Simulation summary

[PBEsol ΔSCF on r2SCAN+rVV10 geometries] bare W(110), surface W atom (bonded to 10 W, and to 2 C of the adsorbate; 0.1 Å above the adsorbate-free surface's top heavy atom) beside the adsorbed product of the step CoCp(CO)2 → Co(C5H5)(CO)* + CO*, coverage 0.88 per nm² (remark: its lab check passed, but had no case like this; the product may have lower forms): W 4f7/2 binding energy (referenced to the Fermi level, calibrated to one measured line) = 31.27 eV, W 4f7/2 chemical shift referenced to the substrate's own W 4f7/2 line = -0.13 eV
[r2SCAN ΔSCF] monoclinic HfO2(010) between W(110) electrodes, W atom (bonded to 1 O at 2.04 Å and 10 W at 2.63 to 3.36 Å; in the electrode's outer plane) in a stack (remark: atoms' shifts narrowly missed their lab check; one small model of the interface): W 4f7/2 binding energy relative to the Fermi level, calibrated to one measured line = 31.22 eV, EB(W 4f) − mean EB(W 4f, electrode interior) = 0.20 eV